Compound  Symmetry  System  measured  Method  Remark  Formation energy from the elements [eV/atom]
Cu8Si  I4/mmm  -  -  DFT (LDA)  doubtful: it includes the strain energy of another functional's geometry  -0.04
Ta2Nb2As3P5  P1  -  -  TM  doubtful: it includes the strain energy of another functional's geometry  -0.68
Sn2SiGe  P6_3mc  -  -  DFT-r2SCAN  -  0.08
MgHfIr2  P4/mmm  -  -  DFT-r2SCAN  -  -0.88
RhZnSb  F-43m  -  -  DFT (LDA)  doubtful: it includes the strain energy of another functional's geometry  -0.29
Hf3In5  Cmmm  -  -  DFT-HSE06  -  -0.18
WMoSe2Te2  C2/m  -  -  vdW-DF  doubtful: it includes the strain energy of another functional's geometry  -0.23
Ca2HgBr6  C2/m  two-dimensional (2D) nanosheet, layer count 1  -  r2SCAN+D3(BJ)-ATM  -  -1.85
Zn3P2O8  P-1  -  Zn3P2O8 (phase not stated): formation enthalpy -2892 kJ/mol (298 K)  vdW-DF-cx  doubtful: it includes the strain energy of another functional's geometry  -2.09
Be3ZnTeS3  R3m  -  -  DFT-HSE06  -  -0.86
Fe6Co3PtNi2  P4/mmm  -  -  DFT (LDA)  doubtful: it includes the strain energy of another functional's geometry  0.05
CaO2  Pa-3  -  CaO2 (I4/mmm): formation enthalpy -157.5 kcal/mol  DFT-HSE06  -  -1.99
Zr6NiGe2  P-62m  -  -  DFT-PBEsol  -  -0.62
RhCo2Ni  P4mm  -  -  rMS-RPBEl  doubtful: it includes the strain energy of another functional's geometry  0.04
CaLa4N4  I4/m  -  -  DFT-r2SCAN  -  -1.31
Ti3MoC3  Cmcm  -  -  PET-OMAD-S (machine-learned potential)  -  -0.77
LaPu2B6C3  R-3m  -  -  DFT (LDA)  not the ground state; doubtful: it includes the strain energy of another functional's geometry  -0.44
Hf2Nb4C3  C2/m  -  -  DFT-PBEsol  -  -0.60
Te2As2Se  R-3m  -  -  PET-MAD-S 1.6+D3(BJ) (machine-learned potential)  -  -0.06
Sr3Sn2O7  Cmcm  -  -  WC  doubtful: it includes the strain energy of another functional's geometry  -2.53
Ag3LaGa2O6  C2/m  -  -  SevenNet-0 (machine-learned potential)  -  -1.50
MoW2Pt6Cu3  Cmmm  -  -  optPBE-vdW  -  -0.27
Ag8As  I4/mmm  -  -  DFT-r2SCAN  -  0.04
Y2FeCo3  P63/mmc  -  -  DFT-HSE06  doubtful: it includes the strain energy of another functional's geometry  -0.02